Calculated properties

HSE06 run on TaWN2 (space group Cmc21), Sb substituting for Ta, 1 in 8 finished: density of states within about 0.4 eV of the Fermi energy = 0.297 states/eV per atom
PBEsol run on cubic BiAuPdPt (space group F-43m), neutral Au monovacancy, 32-atom cell finished: density of states within about 0.4 eV of the Fermi energy = 0.448 states/eV per atom
PBEsol run on Ti2Mo (space group I4/mmm), Zr substituting for Ti, 1 in 18 finished: density of states within about 0.4 eV of the Fermi energy = 1.450 states/eV per atom
r2SCAN run on triclinic Pd8Pt2Mg (space group P-1), neutral antisite Pd on the Pt sublattice, 33-atom cell finished: density of states within about 0.4 eV of the Fermi energy = 1.239 states/eV per atom
r²SCAN+D3(BJ) run on orthorhombic ordered Sn0.375Si0.125Ge0.5 (space group Amm2), neutral Sn monovacancy (next to 2 Ge, 1 Si and 1 Sn), 32-atom cell (remark: doubtful: a label or description may not fit the structure that was computed) finished: density of states within about 0.4 eV of the Fermi energy = 0.201 states/eV per atom
optPBE-vdW run on ZrTiSe4 (space group P2/m), N substituting for Se (next to 2 Ti and 1 Zr), 1 in 16 finished: density of states within about 0.4 eV of the Fermi energy = 0.237 states/eV per atom
r2SCAN run on tetragonal Co2IrV2 (space group P4/mbm) finished: density of states within about 0.4 eV of the Fermi energy = 0.883 states/eV per atom
SG4 run on trigonal PtSn3Te8 (space group P-3m1) finished: density of states within about 0.4 eV of the Fermi energy = 0.485 states/eV per atom, mixing enthalpy with respect to P-3m1 PtTe2 and P-3m1 SnTe2 = -1.288 meV/atom
TM run on rhombohedral V2CS (space group R-3m), I-on-S substitution, 1 in 7 finished: density of states within about 0.4 eV of the Fermi energy = 0.657 states/eV per atom
LDA run on Ir3Ni3GeSi5 (space group Pmm2) finished: density of states within about 0.4 eV of the Fermi energy = 0.315 states/eV per atom
r2SCAN run on Hf5Si3 (space group P63/mcm), Sc substituting for Hf (15-fold site), 3.33% Sc finished: density of states within about 0.4 eV of the Fermi energy = 0.447 states/eV per atom
r²SCAN+SOC run on tetragonal AlZn7Ca2 (space group P-4m2) finished: density of states within about 0.4 eV of the Fermi energy = 0.422 states/eV per atom
PBEsol run on rhombohedral Sc8As3Te4S (space group R-3m), neutral antisite Te on the As sublattice, 32-atom cell finished: density of states within about 0.4 eV of the Fermi energy = 0.462 states/eV per atom
PBEsol run on AgBrCl, nanosheet finished: density of states within about 0.4 eV of the Fermi energy = 0.748 states/eV per atom
SG4 run on hexagonal ZnCu3Mg2 (space group P6_3/mmc), neutral antisite Mg on the Zn sublattice, 36-atom cell finished: density of states within about 0.4 eV of the Fermi energy = 0.343 states/eV per atom
HSEsol run on tetragonal AlInSc2C (space group P4/mmm), Zn-on-In substitution, 25% Zn finished: density of states within about 0.4 eV of the Fermi energy = 0.233 states/eV per atom
r2SCAN run on cubic Al3Fe2Si (space group Fd-3m), Ge-on-Al substitution, 1 in 12 finished: density of states within about 0.4 eV of the Fermi energy = 0.522 states/eV per atom
MS-PBEl run on SnTiSSe3, nanosheet finished: density of states within about 0.4 eV of the Fermi energy = 0.206 states/eV per atom
PBEsol run on orthorhombic GaInRh2Zr2 (space group Amm2) finished: density of states within about 0.4 eV of the Fermi energy = 0.713 states/eV per atom, mixing enthalpy with respect to P-6m2 ZrRhGa and P-6m2 ZrRhIn = 21.80 meV/atom
HSE06 run on Yb3Si5 (space group P31m), Ge substituting for Si (3-fold site), 1 in 15 (remark: doubtful) finished: density of states within about 0.4 eV of the Fermi energy = 0.379 states/eV per atom
PBEsol run on La2Ta2O5Se2 (space group I4/mmm) (remark: doubtful: the average over energy may be far from the value at the Fermi level itself, and can even change the other way) finished: density of states within about 0.4 eV of the Fermi energy = 0.338 states/eV per atom
r²SCAN+D3(BJ)-ATM run on orthorhombic Sn2CuPd5 (space group Pbam), neutral Sn monovacancy, 32-atom cell finished: density of states within about 0.4 eV of the Fermi energy = 0.262 states/eV per atom
PBEsol run on trigonal Ga2Cu2ScY (space group P-3m1), Ta-on-Sc substitution, 1 in 6 finished: density of states within about 0.4 eV of the Fermi energy = 0.585 states/eV per atom
rMS-RPBEl run on monoclinic Ga8Pd4Y (space group C2/m), neutral Pd monovacancy, 26-atom cell finished: density of states within about 0.4 eV of the Fermi energy = 0.328 states/eV per atom